Computed values

| compound | symmetry | system | method | remark | result | expt. |
|---|---|---|---|---|---|---|
| rhombohedral InGaSeTe | R3m | sheet, 1L | PBE+D3(BJ) | doubtful | valence band maximum below the vacuum level 5.4 eV | - |
| trigonal MgCdZnO₃ (magnesium cadmium zinc oxide) | P3m1 | (11-20) facet, 4.7 Å thick | DFT (PBE) | - | valence band maximum below the vacuum level 5.4 eV | - |
| C15 HfZn₂ | - | titanium substituting for hafnium (Ti_Hf), substitution level 1/8 | DFT (PBEsol) | doubtful | DOS near E_F (about ±0.4 eV) 0.770 states/eV per atom; cell spin magnetic moment 4.685 μB; maximum local spin moment 1.291 μB | - |
| hexagonal LiO (lithium oxide) | P-62m | chlorine substituting for oxygen (Cl_O) (site 2 of 2), substitution level 1/18 | DFT (PBEsol) | doubtful | energy of substitution 1.8 eV | - |
| Sb₄Te₃S₃ | - | sheet | DFT-LDA | - | E_vac − E_CBM 4.6 eV | - |
| cubic SrF₂ (311) surface | - | 8.8 Å thick | r²SCAN+D3(BJ)-ATM | - | surface energy γ 1.1 J/m2 | SrF2 (fluorite, Fm-3m): surface energy = 0.356 J/m² (controlled cleavage) |
| orthorhombic Au-Ga compound AuGa (010) surface | Pnma | 3.7 Å thick | DFT (PBEsol) | - | E_vac − E_F 4.6 eV | - |
| monoclinic In₂Al₂As₃Sb | Pm | - | PET-MAD-S 1.6 (machine-learned potential) | - | speed of sound (shear waves, polycrystal) 2.449 km s⁻¹; Debye temperature Θ_D from the average sound velocity 271.0 K | - |